Simulation summary

ZrSe2Br2 in #12, -1.2% (001) biaxial strain / DD-RSH-CAM+SOC / calculated E_g (direct): 2.530 eV
ScPt2Ga in P4/mmm / HSE06 / density of states N(E) averaged over approximately E_F ± 0.2 eV: 0.272 states/eV per atom / mean Fermi speed: 8.388 10⁵ m/s / G_H: 57.12 GPa / Young's modulus (Voigt–Reuss–Hill average): 153.8 GPa / second-order elastic constant C11: 216.0 GPa / second-order elastic constant C12: 164.7 GPa
W3MoRu2 in #65, in the Nb3MoRu2 lattice / HSE06 / lowest ω_opt(Γ) (< 0 if imaginary): -103.6 1/cm
AlPO4 in P21, +1.2% biaxial strain in the (001) plane / HISS / calculated E_g (direct): 8.281 eV
Al3GaN4 in #38 / r2SCAN / formation energy from the elements: -1.35 eV/atom
Zr2N in #166 / RPA@r2SCAN (remark: doubtful: it includes the strain energy of another functional's geometry) / formation energy from the elements: -1.24 eV/atom
LiHg2TlSe2S2 in #5 / HSE06 / mean atomic volume: 26.5 Å³ per atom
YCuMo2O8 in #2 / r2SCAN / calculated band gap E_g: 0.88 eV
AgMn2TlTe4 in #121 / r2SCAN / electron effective mass m*: 0.63 m_e
Mg2Y2LuIn in P-3m1 / WC / density of states N(E) averaged over approximately E_F ± 0.4 eV: 0.802 states/eV per atom / frequency of the highest optical mode at Γ in the computed cell: 243.6 1/cm
MgLa2HfO6 in R-3 / PET-OMAD-S+D3(BJ) (machine-learned potential) / mean atomic volume: 12.8 Å³ per atom
Zr4AlGe in #97 / PET-OMAD-S (machine-learned potential) / formation energy from the elements: -0.57 eV/atom
Cu3Au-type PtCu3, +2.4% (001) biaxial strain / LDA / density of states N(E) averaged over approximately E_F ± 0.2 eV: 0.455 states/eV per atom / mean Fermi speed: 5.801 10⁵ m/s
Ca2IrNi in #160 / LDA (remark: doubtful: it includes the strain energy of another functional's geometry) / formation energy from the elements: -0.24 eV/atom
LuSc2S4 in #12 / HSE06 / mean atomic volume: 20.9 Å³ per atom
BeAg2GeTe3Se in #1, -1.5% (001) biaxial strain / HSE06 / maximum first-shell Ag–neighbour separation r_max: 2.794 Å / strain perpendicular to the (001) plane: 1.949 %